Computed values

DFT-LDA run on (111)-oriented lanthanum hexaboride surface (space group Pm-3m), thickness t = 7.2 Å (remark: doubtful) finished: density of states within about 0.2 eV of the Fermi level = 0.113 states/eV per atom
r2SCAN+D3(BJ) run on ordered AlP0.5As0.5 (space group R3m), V_As^{×} defect, +4.5% biaxial strain in the (0001) plane (cubic {111}), 28-atom supercell, referenced to the pure elements (remark: doubtful: it includes the strain energy of another functional's geometry) finished: defect formation energy = 4.99 eV
GGA-PBEsol run on (10-10)-oriented Zr2NbN3 surface (space group P-3m1), thickness t = 8.3 Å finished: work function = 3.76 eV
GGA-PBEsol run on monoclinic lanthanum tantalate (space group P2_1/c), V_Ta^{×} defect, periodic cell with 24 atoms finished: mean outward shift of the defect site's first shell of neighbours = -0.188 Å, largest shift of a host atom = 1.378 Å
GGA-PBE run on (001)-oriented Au2Ni3Sn2 surface (space group C2/m), thickness t = 15.1 Å finished: density of states within about 0.2 eV of the Fermi level = 0.730 states/eV per atom
PET-MAD-S 1.6 (machine-learned potential) run on (001)-oriented FeSi-type AuBe surface, thickness t = 4.7 Å finished: surface energy = 1.11 J/m2
GGA-PBE run on Al3BN4, nanosheet finished: ionization energy = 5.35 eV
r2SCAN meta-GGA run on GaAlPAs (space group P3m1), (11-20) surface, 9.8 Å film finished: surface energy = 0.77 J/m2
GGA-PBE run on ordered Ta0.5Nb1.5O5 (space group Pm) finished: volume = 17.7 Å³/atom
GGA-PBE run on Cr2V2O7 (space group C2/m), O_i^{×} defect, periodic cell with 33 atoms finished: net spin moment of the cell = 22 μB, largest spin moment on one atom = 2.304 μB
SevenNet-0 (machine-learned potential) run on Hf2NbN3 (space group Immm) finished: volume = 11.6 Å³/atom
GGA-PBE run on Hf2Zr2CN3 (space group R3m) finished: density of states within about 0.2 eV of the Fermi level = 0.283 states/eV per atom
rev-vdW-DF2 run on Cr2Se2Te (space group R3m), nanosheet, layer number N = 1 (remark: doubtful) finished: ionization energy = 5.38 eV
GGA-PBE run on ScGa2AlN4 (space group P-42m), Co_Al defect, sublattice concentration 1/4 finished: net spin moment of the cell = 4 μB, largest spin moment on one atom = 2.420 μB
r2SCAN meta-GGA run on Ba2Ni5Ge4 (space group C2/m), (100) surface, 5.4 Å film finished: work function = 3.00 eV
DFT-LDA run on scandium monosulfide, slab cut parallel to the (001) plane, around 8 angstroms thick, outermost scandium swapped out for tin finished: work function = 3.62 eV